Computed values

[r2SCAN+D3(BJ)] Pt5Se9Te [Cm], sheet, 1 layer: calculated band gap = 1.28 eV
[r2SCAN meta-GGA] monoclinic W2V9 [C2/m, monoclinic]: calculated band gap = 0.00 eV
[HSE06 hybrid DFT] hexagonal GaMg3 [P-6m2, hexagonal]: calculated band gap = 0.00 eV
[HSE06 hybrid DFT] orthorhombic CuPt2(001) [Pnma, orthorhombic], 4.1 Å film: calculated band gap = 0.00 eV